Calculated properties

Within DFT (LDA), the Ba₈CuGa₂ (001) surface (C2/m) (15.0 Å thick) is found to have a work function of 0.61 eV.
P substituting for O (site 7 of 8) in LaCuW2O8 (P-1) (1 in 16) was studied in DFT-PBEsol, where its net spin moment of the cell equals 1 μB and its largest spin moment on one atom equals 0.262 μB.